First-principles data

Q: What does transition-state theory on r2SCAN+rVV10 (no better than guessing on published processes) give for the initial uptake of Mo(CO)6 after the inhibitor acetic acid (100 Pa; a full layer wherever it stays) on bare W(110) against amorphous Si3N4 having 4.3 NH2 and 4.3 NH sites per nm² (at 10 Pa precursor) (remark: this method missed its lab check on sticking probabilities; first steps on ideal surfaces, not a film's selectivity; one patch of a glass that a learned potential made; the slab has a lower form; this approach missed its lab check on selectivity; uptake on W(110) may be too low)?
A: The log10 of the uptake selectivity for W(110) over Si3N4 (ratio of rates) at 150 °C is -4.6, the log10 of the uptake selectivity for W(110) over Si3N4 (ratio of rates) at 250 °C is -4.1 and the log10 of the uptake selectivity for W(110) over Si3N4 (ratio of rates) at 350 °C is -3.8.